Computed values

formula & space group & system & theory & remark & result \\
\hline
ThFe$_2$CSi & Cmcm & - & r²SCAN & - & density of states within about 0.4 eV of the Fermi level 0.645 states/eV per atom \\
hexagonal nickel monotelluride & - & substitutional copper impurity at the nickel site (CuNi), under +0.5% of biaxial strain in the (0001) plane, 1 in 16 & rev-vdW-DF2 & - & density of states within about 0.4 eV of the Fermi level 0.606 states/eV per atom \\
ordered Ta$_{0.2}$Nb$_{0.8}$N & P$\bar{6}$m2 & neutral tantalum-on-niobium antisite (TaNb) (site 1 of 2), 40-atom cell & PBEsol & - & density of states within about 0.4 eV of the Fermi level 0.116 states/eV per atom \\
ordered Cd$_{0.5}$Zn$_{0.5}$ & Pm$\bar{3}$m & - & PBEsol & - & density of states within about 0.4 eV of the Fermi level 0.343 states/eV per atom \\
dhcp aluminium & - & neutral aluminum self-interstitial (Al$_\text{i}$), 48-atom cell & PBEsol & doubtful & density of states within about 0.4 eV of the Fermi level 0.436 states/eV per atom \\
Ta3Nb & Fm-3m & Ti substituting for Ta (next to 4 Nb and 4 Ta), 1 in 24 & optB88-vdW & - & density of states within about 0.4 eV of the Fermi level 1.372 states/eV per atom \\
Hf$_3$VSe$_8$ & - & substitutional arsenic impurity at the selenium site (As$_\text{Se}$) (next to 3 Hf) in a sheet, 4.17% As & optB88-vdW & - & density of states within about 0.4 eV of the Fermi level 0.372 states/eV per atom; spin polarisation near the Fermi level 59.93 %; net spin moment of the cell 3.08 μB; largest spin moment on one atom 1.285 μB \\
vaesite (nickel disulphide) & - & substitutional selenium impurity at the sulfur site (SeS), 1 in 16 & LDA & - & density of states within about 0.4 eV of the Fermi level 0.701 states/eV per atom \\
Ge7C & Cm & Al substituting for Ge (site 6 of 7), 14.3% Al & MS2 & doubtful & density of states within about 0.4 eV of the Fermi level 0.123 states/eV per atom \\
Ru3IrO8 & P2/m & N substituting for O (site 4 of 4), 12.5% N & LDA & - & density of states within about 0.4 eV of the Fermi level 0.570 states/eV per atom \\
GaB$_6$As & C2 & neutral interstitial oxygen atom (O$_\text{i}$), 32-atom cell & r²SCAN & doubtful: the average over energy may be far from the value at the Fermi level itself, and can even change the other way & density of states within about 0.4 eV of the Fermi level 0.054 states/eV per atom \\
Tl$_6$Sb$_5$Bi & P$\bar{4}$m2 & substitutional cadmium impurity at the thallium site (CdTl) (site 2 of 3), 1 in 12 & PBE & - & density of states within about 0.4 eV of the Fermi level 0.247 states/eV per atom \\
Ba2Pd7Hg3O14 & C2/m & neutral B interstitial, 26-atom cell & r²SCAN & - & density of states within about 0.4 eV of the Fermi level 0.242 states/eV per atom \\
MoVS4 & P-6m2 & Cl substituting for S (next to 3 Mo), 1 in 16 & vdW-DF2 & - & density of states within about 0.4 eV of the Fermi level 0.363 states/eV per atom; spin polarisation near the Fermi level -19.94 %; net spin moment of the cell 2.273 μB; largest spin moment on one atom 0.546 μB \\
Hf$_2$Zr$_3$NbN$_6$ & P2/m & neutral missing nitrogen atom (VN) (next to 2 Hf, 2 Nb and 2 Zr), 24-atom cell & PBE & - & density of states within about 0.4 eV of the Fermi level 0.322 states/eV per atom \\
tungsten mononitride(10$\bar{1}$0) surface & P6$_3$mc & 10.0 Å film & PBE & - & density of states within about 0.4 eV of the Fermi level 0.613 states/eV per atom \\